First-principles data

Tb2H4Se (space group R-3m)
functional: PBEsol, with the gap widened to HSE06's
remark: 4f levels left out
electronic part of the relative permittivity after widening the bandgap to that of HSE06: 7.5
static dielectric constant with the band gap corrected to the HSE06 value: 16.7

La3GaTe6 (space group Cmc21), (111) surface
functional: r2SCAN+rVV10
surface energy: 0.55 J/m^2

Zr4N (space group Cmce, No. 64)
functional: r2SCAN
plasma frequency anisotropy ωp,mid/ωp,max along the principal axes: 0.94
solar absorption efficiency of a flat surface: 44 %
visible light transmittance of a film 10 nm thick: 24 %
plasmonic quality factor −ε1/ε2 at 633 nm: 0.00
optical reflectivity at a wavelength of 633 nm: 54 %
reflectance difference between polarizations at 633 nm: 6 points

CdCN2 (cadmium cyanamide) (space group R-3m, No. 166)
functional: optB86b-vdW
theoretical band-gap energy: 2.28 eV